r2SCAN+rVV10 run on methylated amorphous SiO2 with 2.8 × 10¹⁴ Si-CH3/cm² and 1.4 × 10¹⁴ OH/cm² (SiOCH model), reaction Ru(tmm)(CO)3 → Ru(tmm)(CO)2* + CO (Ru(tmm)(CO)3 = tricarbonyl(trimethylenemethane)ruthenium) at a full inhibitor layer of 1,3-dimethylimidazol-2-ylidene (bound by IMe + H* → C5H9N2*; 0.7 per nm²), surface cell area 1.45 nm² (remark: an unconfirmed saddle; one patch of a glass that a learned potential made; the slab may have a lower form) finished: transition-state Bader charge of the reacting O atom = -1.45 e, transition-state Bader charge of the reacting Ru atom = 0.86 e, transition-state Bader charge of the reacting C atom = 1.09 e
r2SCAN+rVV10 run on chlorinated α-Al2O3(0001) surface with 5.1 terminal Cl/nm² and 5.1 bridging OH/nm², etch step *AlCl + HCl(g) → *AlCl-Cl + H (on 1 Cl) (HCl splitting its H-Cl bond), cell area 1.37 nm² (remark: charges from the smooth valence density) finished: transition-state Bader charge q of the reacting oxygen atom = -1.65 e, transition-state Bader charge q of the reacting aluminum atom = 2.47 e, transition-state Bader charge q of the reacting chlorine atom = -0.59 e, transition-state Bader charge q of the reacting hydrogen atom = 0.42 e